DFT-HSE06 run on As2 K1 Mn1 O7 (#2) finished: highest Mn on-site moment magnitude within atom-centered spheres = 3.35 μ_B
DFT-HSE06 run on Cl8 Li1 Ti3 (#8) finished: highest Ti on-site moment magnitude within atom-centered spheres = 1.50 μ_B
DFT-HSE06 run on Ba2Cu2CrF12 (P-1) finished: highest Cr on-site moment magnitude within atom-centered spheres = 2.35 μ_B, highest Cu on-site moment magnitude within atom-centered spheres = 1.04 μ_B, highest F on-site moment magnitude within atom-centered spheres = 0.14 μ_B
DFT-HSE06 run on PuTiF6 (P-1) finished: highest Pu on-site moment magnitude within atom-centered spheres = 4.39 μ_B, highest Ti on-site moment magnitude within atom-centered spheres = 0.72 μ_B
DFT-HSE06 run on Bi1 O7 Ti8 (#65) finished: highest Ti on-site moment magnitude within atom-centered spheres = 0.37 μ_B
DFT-HSE06 run on Se2 Ta2 Te4 W1 (#156) finished: highest Ta on-site moment magnitude within atom-centered spheres = 0.41 μ_B
DFT-HSE06 run on Bi1 Cl6 Mn1 Rb1 (#163) finished: highest Mn on-site moment magnitude within atom-centered spheres = 4.51 μ_B
DFT-HSE06 run on F6 Ir1 Na2 (#136) finished: highest Ir on-site moment magnitude within atom-centered spheres = 0.54 μ_B
DFT-HSE06 run on O8 Ti1 V3 (#9) finished: highest V on-site moment magnitude within atom-centered spheres = 0.77 μ_B
DFT-HSE06 run on Fe1 Na1 O8 P2 (#2) finished: highest Fe on-site moment magnitude within atom-centered spheres = 4.10 μ_B
DFT-HSE06 run on Br4 C6 Na1 O2 (#14) finished: highest O on-site moment magnitude within atom-centered spheres = 0.11 μ_B
DFT-HSE06 run on Ba2 Cu2 Pa1 S5 (#12) finished: highest Pa on-site moment magnitude within atom-centered spheres = 0.90 μ_B
DFT-HSE06 run on Ce1 Cl8 Co2 Cs1 (#148) finished: highest Co on-site moment magnitude within atom-centered spheres = 2.57 μ_B, highest Ce on-site moment magnitude within atom-centered spheres = 0.99 μ_B
DFT-HSE06 run on H4 Li1 Na1 Ni1 (#107) finished: highest Ni on-site moment magnitude within atom-centered spheres = 1.01 μ_B
DFT-HSE06 run on Cl7 Te1 V3 (#156) finished: highest V on-site moment magnitude within atom-centered spheres = 1.81 μ_B, highest Te on-site moment magnitude within atom-centered spheres = 0.13 μ_B
DFT-HSE06 run on Cl6 Cu1 Mg2 (#12) finished: highest Cu on-site moment magnitude within atom-centered spheres = 0.70 μ_B